DFT results

Crystal; Symmetry; Method; Result
Sr2H2BrI; P4mm; DFT (r2SCAN); "lattice constant a 4.258 Å; lattice constant c 8.052 Å"
ordered ZrS1.5Se0.5; No. 12; r²SCAN+D3(BJ); volume 24.1 Å³ per atom